Simulation summary

Task: estimate the r²SCAN result for EuNiGa [Pnma].
Answer: ΔHf -0.43 eV atom⁻¹

Task: estimate the PBE result for MnCo2Ga2 [P-3m1].
Answer: ΔHf -0.10 eV atom⁻¹

Q: What does r²SCAN+U give for MgV(BO3)2 [R-3]?
A: The ΔHf is -2.71 eV atom⁻¹.

Q: What does HSE06 give for Li9SbAs2 [P-3m1]?
A: The ΔHf is -0.75 eV atom⁻¹.